Compound	Symmetry	System	Theory	Remark	Formation energy [eV/atom]
In2AlP3	P-3m1	P3m1 order with 17% unlike pairs	DFT-PBE	-	-0.08
yttrium lutetium oxide (YLuO3)	P6_3/mmc	-	DFT (LDA)	doubtful: it includes the strain energy of another functional's geometry	-3.83
W8CoCuSi2	P422	-	SevenNet-0 (machine-learned potential)	-	-0.09
aluminum gallium antimonide (Al5GaSb6)	P31m	-	vdW-DF-C09	doubtful: it includes the strain energy of another functional's geometry	-0.12